Computed values

1. tetragonal (P42/nmc) HfO2 with Y on 3.12% of the cation sites and Ta on 3.12% of the cation sites, stress-free, one quasi-random Hf30YTaO64 cell: r2SCAN+rVV10 (remark: the cell is held, and may deform if free) ω_eff of the polar phonons 147 cm^-1
2. tetragonal (P42/nmc) Hf0.5Zr0.5O2 with Ge on 6.25% of the cation sites, stress-free, one quasi-random Hf15Zr15Ge2O64 cell: r2SCAN+rVV10 (remark: the cell is held, and may deform if free) ω_eff of the polar phonons 188 cm^-1
3. sub-stoichiometric tetragonal HfO2 (P42/nmc) with 4.69% uncompensated vacancies on O sites, Hf32O61 supercell, cell shape and volume relaxed to zero stress: r2SCAN+rVV10 (remark: the cell is held, and may deform if free) ω_eff of the polar phonons 158 cm^-1
4. t-phase HfO2 (space group P42/nmc) with 25 cation% Ge, zero stress, one Hf24Ge8O64 special quasirandom structure (SQS): r2SCAN+rVV10 (remark: the tetragonal cell is distorted, and is tetragonal only on average; the cell is held, and may deform if free) ω_eff of the polar phonons 254 cm^-1
5. wurtzite AlN doped with 33.3% Sb on the cation sites, zero stress, one Al32Sb16N48 special quasirandom structure (SQS): r2SCAN+rVV10 (remark: the gap is narrow, which makes responses unsure) effective polar phonon wavenumber perpendicular to c 350 cm^-1, effective polar phonon frequency along the c axis 323 cm^-1
6. tetragonal (P42/nmc) ZrO2 with Se on 6.25% of the anion sites, stress-free, Zr32O60Se4 cell: r2SCAN+rVV10 (remark: the tetragonal cell is distorted, and is tetragonal only on average; the cell is held, and may deform if free) ω_eff of the polar phonons 240 cm^-1
7. wurtzite GaN co-doped with Sr (12.5% of cation sites) and Sn (12.5% of cation sites), zero stress, one Ga36Sr6Sn6N48 special quasirandom structure (SQS): r2SCAN+rVV10 (remark: the gap is narrow, which makes responses unsure) effective polar phonon wavenumber perpendicular to c 480 cm^-1, effective polar phonon frequency along the c axis 460 cm^-1
8. 6.25 cat.% Al-doped tetragonal Hf0.5Zr0.5O2 (P42/nmc) with 1.56% compensating plus 1.56% uncompensated vacancies on the O sites, zero stress, one Hf15Zr15Al2O62 special quasirandom structure (SQS): r2SCAN+rVV10 (remark: the cell is held, and may deform if free) ω_eff of the polar phonons 167 cm^-1
9. tetragonal HfO2 (P42/nmc) doped with nitrogen on 9.38% of the anion sites, charge-balanced by oxygen vacancies on 4.69% of the O sites, Hf32O55N6 supercell, cell shape and volume relaxed to zero stress: r2SCAN+rVV10 (remark: the cell is held, and may deform if free) ω_eff of the polar phonons 200 cm^-1